With TASK, we obtain for anorpiment (arsenic(III) sulfide) a calculated difference between the minimum direct gap and the fundamental gap with the TASK functional of 0.22 eV.

With TASK, we obtain for cadmium pyrotantalate (Cd₂Ta₂O₇) (Fd3̄m) a calculated difference between the minimum direct gap and the fundamental gap with the TASK functional of 0.32 eV.

Calculations on Ga₂AlAsTe₃ (Cm) with TASK yield a calculated difference between the minimum direct gap and the fundamental gap with the TASK functional of 0.00 eV.

Calculations on gamma-magnesium orthogermanate with TASK yield a calculated difference between the minimum direct gap and the fundamental gap with the TASK functional of 0.00 eV.

With TASK, we obtain for Li₂In₂SiS₆ (Cc) a calculated difference between the minimum direct gap and the fundamental gap with the TASK functional of 0.00 eV.

With TASK, we obtain for R-niobium(V) oxide (C2/m) a calculated difference between the minimum direct gap and the fundamental gap with the TASK functional of 0.63 eV.

With TASK, we obtain for ZnBe₂S₃ (Fdd2) a calculated difference between the minimum direct gap and the fundamental gap with the TASK functional of 0.00 eV.

With TASK, we obtain for aluminum monotelluride (AlTe) (P6₃/mmc) a calculated difference between the minimum direct gap and the fundamental gap with the TASK functional of 1.13 eV.

Calculations on RbCu₃O₂ (P3̄m1) with TASK yield a calculated difference between the minimum direct gap and the fundamental gap with the TASK functional of 0.06 eV.

With TASK, we obtain for chalcopyrite AGSe a calculated difference between the minimum direct gap and the fundamental gap with the TASK functional of 0.00 eV.

With TASK, we obtain for Ag₂In₂TeS₃ (C2) a calculated difference between the minimum direct gap and the fundamental gap with the TASK functional of 0.00 eV.

Calculations on RbSnP (P63mc) with TASK yield a calculated difference between the minimum direct gap and the fundamental gap with the TASK functional of 0.05 eV.

With TASK, we obtain for CdAlAsSe (R3m) a calculated difference between the minimum direct gap and the fundamental gap with the TASK functional of 0.00 eV.

With TASK, we obtain for Sr₂CdAs₂ (Cmc2₁) a calculated difference between the minimum direct gap and the fundamental gap with the TASK functional of 0.00 eV.

Calculations on CuHg₂GaS₄ (I4̄) with TASK yield a calculated difference between the minimum direct gap and the fundamental gap with the TASK functional of 0.00 eV.

Calculations on wurtzite magnesium telluride with TASK yield a calculated difference between the minimum direct gap and the fundamental gap with the TASK functional of 0.00 eV.

Calculations on NaLiMgS₂ (P3m1) with TASK yield a calculated difference between the minimum direct gap and the fundamental gap with the TASK functional of 0.00 eV.

Calculations on brownmillerite Sr₂In₂O₅ with TASK yield a calculated difference between the minimum direct gap and the fundamental gap with the TASK functional of 0.00 eV.

With TASK, we obtain for ilmenite magnesium metastannate a calculated difference between the minimum direct gap and the fundamental gap with the TASK functional of 0.19 eV.

With TASK, we obtain for Ca₄HfN₄ (P1̄) a calculated difference between the minimum direct gap and the fundamental gap with the TASK functional of 0.07 eV.

Calculations on Ga₂SnTe (I4̄2d) with TASK yield a calculated difference between the minimum direct gap and the fundamental gap with the TASK functional of 0.00 eV.

With TASK, we obtain for Na2CeO3 (C2/c) a calculated difference between the minimum direct gap and the fundamental gap with the TASK functional of 0.00 eV.

Calculations on SrSn₃S₄ (Pm) with TASK yield a calculated difference between the minimum direct gap and the fundamental gap with the TASK functional of 0.00 eV.

Calculations on K₂GeSe₃ (P1̄) with TASK yield a calculated difference between the minimum direct gap and the fundamental gap with the TASK functional of 0.09 eV.